Calculated properties

At the harmonic transition-state theory on rev-vdW-DF2 level, surface decomposition of SiFI* to SiI* + F* on the Si termination of TiSi2(111) in the C54 phase (remark: this method missed its lab check on barriers) shows a log10 kf(200 °C) in s⁻¹ of 4.2, a log10 kf(300 °C) in s⁻¹ of 5.6, a log10 kf(400 °C) in s⁻¹ of 6.7 and a log10 of the reverse reaction rate per site in s⁻¹ at unit coverages and 300 °C of 7.7.
At the PBEsol ΔSCF on r²SCAN geometries level, a Ge–Na defect pair (Ge_{Si}–Na_{i}) in alpha-quartz SiO2 [P3_221] (charge +1, atom: Na with 6 O at 2.18 to 2.50 Å and 2 Si at 2.79 to 2.82 Å, part of the defect) (remark: such values missed their lab check, which had only other elements) shows a Na 1s XPS chemical shift vs. interstitial Na (q = +1) of -0.10 eV.
At the HSE06 level, a substitutional Bi impurity at the In site (Bi_{In}) in bixbyite In2O3 [Ia-3] (In site type: 6 × O at mean 2.19 Å, spin polarization 0 μB at q = +2 and 1 μB at q = +1, metastable minimum used for q = +2) (remark: from an extrapolated curve; such barriers missed their lab check, and real ones can be far lower) shows a classical electron capture barrier at charge +2 from the configuration coordinate diagram of 0.00 eV and an activation barrier for capture of an electron at charge +2, Marcus model of 0.00 eV.
According to PBEsol, wurtzite GaN with Zn on 8.33% of the cation sites and Si on 8.33% of the cation sites ((0001) film at -2% biaxial strain, one quasi-random Ga40Zn4Si4N48 cell) (remark: not checked against measurements) has an open-circuit longitudinal sound velocity along the c axis of 8.28 km s⁻¹.
According to DD-PBE0 on HSE06 geometries, Ti in an interstitial position (Ti_{i}) in monoclinic HfO2 [P2_1/c] (charge +1, spin 1/2, about Ci symmetry, nucleus: O with 1 Ti at 2.05 Å and 3 Hf at 2.08 to 2.19 Å, 2.05 Å from the atom with the most spin, mean of 2 alike) has an isotropic hyperfine interaction with the oxygen-17 nucleus of 1.38 MHz, an anisotropic part b of the ¹⁷O hyperfine interaction (A∥ = a_iso + 2b) of -1.91 MHz, an electric quadrupole interaction constant eQV_zz/h of O-17 of 0.60 MHz and a Voronoi spin population of the atom of 0.019 electrons.
According to r²SCAN molecular dynamics, a PKA on the Mo sublattice of MoS2 (molybdenum sulfide) (2H polytype, bonded to 6 S, 150-atom cell at 0 K, at r2SCAN+rVV10's lattice, kicked about 3° off the line of one of its bonds, towards that neighbour, 3° from pointing at a bonded neighbour, 130° from the c axis, on a line that passes 0.1 Å from the S atom 2.4 Å ahead, one trajectory after a recoil of 17.2 eV) has a PKA kinetic energy at t = 6.91 fs of 14.89 eV, a PKA kinetic energy at t = 8.96 fs of 13.26 eV, a PKA kinetic energy at t = 13.52 fs of 8.59 eV, a PKA kinetic energy at t = 20.47 fs of 3.29 eV, a PKA kinetic energy at t = 30.4 fs of 1.50 eV and a PKA kinetic energy at t = 46.26 fs of 1.03 eV.
According to HSE06 on r²SCAN geometries, an O atom (bonded to 2 In and 1 Ga at 1.83 to 2.11 Å) in amorphous InGaZnO4 (pristine, quenched model 1) (remark: such values missed their lab check; a learned potential made the glass) has a ¹⁷O C_Q of 5.86 MHz.
At the r²SCAN on HSE06 geometries level, a Ge–vacancy defect pair (Ge_{Si}–Vac_{Si}) in diamond cubic Si (spin-1/2 center with charge +1, near-Cs symmetry) (remark: sensitive to the k-mesh) shows a total spin-up minus spin-down population of the Ge atoms of 0.06 electrons and a total spin-up minus spin-down population of the Si atoms of 0.94 electrons.
According to r²SCAN+rVV10, the etch step (*N)SiF3 + PF5(g) → *N(PF4) + SiF4(g) (PF5 breaking the last Si-N back bond; once the site has reacted with 2 HF; the site also has a dative bond) on (0001) surface of β-Si3N4 with 6.0 NH2 nm⁻² and 6.0 NH nm⁻² (surface unit cell of 1.50 nm²) (remark: other bonds change too; the reference surface relaxed to a lower form) has a ZPE correction to the activation energy from the adsorbed state of -0.02 eV, a ZPVE correction to the saddle-point energy relative to isolated reactants of 0.00 eV and a ZPVE correction to ΔE_rxn (separated products relative to separated reactants) of -0.02 eV.
According to optB88-vdW//rev-vdW-DF2, the reaction CH2CHCHCHCHCHCC* → CHCHCHCHCHCHCC* + H* on Cu(111) (remark: not checked against measurements) has a reaction energy with each species adsorbed separately of 0.79 eV.
According to harmonic transition-state theory on optB88-vdW//rev-vdW-DF2, Mo(NH)Br2* + H* → Mo(NH)Br* + HBr* on the Mo/N-terminated β-Mo2N(001) surface (remark: the same calculation in rev-vdW-DF2 missed its lab check on barriers; close to its periodic image, so may depend on the cell's size; probably too high; no saddle, and the path may rise further) has a base-10 logarithm of the per-site forward rate constant in s⁻¹ at 200 °C and unit coverages of -8.0, a base-10 logarithm of the per-site forward rate constant in s⁻¹ at 300 °C and unit coverages of -4.0, a base-10 logarithm of the per-site forward rate constant in s⁻¹ at 400 °C and unit coverages of -1.2 and a log10 of the reverse reaction rate per site in s⁻¹ at unit coverages and 300 °C of 8.5.
According to r²SCAN+rVV10, the reaction HfCp(OMe)3 → Hf(C5H5)(OMe)2* + OMe* (HfCp(OMe)3 = (cyclopentadienyl)trimethoxohafnium) at a full inhibitor layer of bis(dimethylamino)dimethylsilane (bound by SiMe2(NMe2)2 → SiC4H12N* + C2H6N*; 1.3 per nm²) on clean (110) facet of W (1.48 nm² surface unit cell) (remark: not checked against measurements; a spectator ligand has slipped on or left its metal; an unconfirmed saddle; the inhibitors move aside, over an unknown barrier) has a transition-state energy referenced to the reactants at infinite separation of 1.30 eV, an activation energy from the adsorbed state of 1.95 eV and a ΔE‡ shift of the TS level by the inhibitor (inhibited − uninhibited, best site on each) of 4.60 eV.